With r2SCAN on HSE06 geometries, we obtain for a $\mathrm{Ni_{Ge}}$ center in rutile GeO$_{2}$ (charge -1, spin 1/2, about D2h symmetry) an integrated spin density summed over all Ge sites of 0.02 electrons, an integrated spin density summed over all Ni sites of 0.89 electrons and an integrated spin density summed over all O sites of 0.09 electrons.
With PBEsol on HSE06 geometries, we obtain for a $\mathrm{Pt_{Ge}}$ center in Ge (at the measured lattice, charge -1, spin 1/2, about Cs symmetry) (remark: not a gapped ground state in this method; sensitive to the k-mesh) an integrated spin density summed over all Ge sites of 0.90 electrons and an integrated spin density summed over all Pt sites of 0.10 electrons.
Calculations on a $\mathrm{Zn_{Si}}$ center in zincblende SiGe (an ordered alloy, charge -1, spin 1/2, about Cs symmetry) with HSE06 (remark: probably depends on the cell's size) yield an integrated spin density summed over all Ge sites of 0.58 electrons, an integrated spin density summed over all Si sites of 0.33 electrons and an integrated spin density summed over all Zn sites of 0.09 electrons.